{"formula": "AlN", "sg": "P6₃mc, no. 186", "case": "wurtzite structure, in shear on (11-22) along [-1-123], other stresses relaxed", "xc": "DFT (r2SCAN)", "remark": "this method missed its lab check", "theoretical strength in shear τth (first local maximum of the Cauchy stress) [GPa]": 22.2, "ideal-strength-to-shear-modulus ratio": 0.157}
{"formula": "Ge", "sg": "Fd-3m, no. 227", "case": "in shear on (001) along [110], other stresses relaxed", "xc": "HSE06 on r²SCAN geometries", "remark": "the same calculation in r2SCAN missed its lab check; a rough estimate, from a coarse k-mesh", "theoretical shear strength estimated at the r2SCAN peak-stress strain [GPa]": 12.9}
{"formula": "Si", "sg": "Fd-3m", "case": "ordered alloy with Ga on 1 of 16 Si sites, neutral Si15Ga cell of symmetry F-43m, in shear on (111) along [11-2], other stresses relaxed", "xc": "DFT (r2SCAN)", "remark": "not checked against measurements; earlier instabilities weren't tested", "theoretical strength in shear τth (first local maximum of the Cauchy stress) [GPa]": 8.47, "critical engineering shear strain at the stress peak [%]": 31.5, "relative change in ideal shear strength τ_max vs. the pure host [%]": -10.4}
{"formula": "C", "sg": "P6₃/mmc, no. 194", "case": "graphitic structure, in shear on (0001) along [2-1-10], other stresses relaxed", "xc": "r²SCAN+rVV10", "remark": "this method missed its lab check; so low a stress is rough, and there may be a later peak", "theoretical strength in shear τth (first local maximum of the Cauchy stress) [GPa]": 0.29, "ideal-strength-to-shear-modulus ratio": 0.064}
{"formula": "GaAs", "sg": "F-43m, no. 216", "case": "ordered Mg-for-Ga substitution (1 per 8 Ga sites), neutral Ga7MgAs8 cell of symmetry F-43m, in shear on (111) along [11-2], other stresses relaxed", "xc": "DFT (PBEsol)", "remark": "not checked against measurements; earlier instabilities weren't tested", "theoretical strength in shear τth (first local maximum of the Cauchy stress) [GPa]": 3.83, "critical engineering shear strain at the stress peak [%]": 26.2, "relative change in ideal shear strength τ_max vs. the pure host [%]": -24.0}
{"formula": "InP", "sg": "F-43m, no. 216", "case": "ordered C-for-In substitution (1 per 8 In sites), neutral In7CP8 cell of symmetry F-43m, in shear on (111) along [11-2], other stresses relaxed", "xc": "DFT (PBEsol)", "remark": "not checked against measurements; earlier instabilities weren't tested", "theoretical strength in shear τth (first local maximum of the Cauchy stress) [GPa]": 1.92, "critical engineering shear strain at the stress peak [%]": 16.1}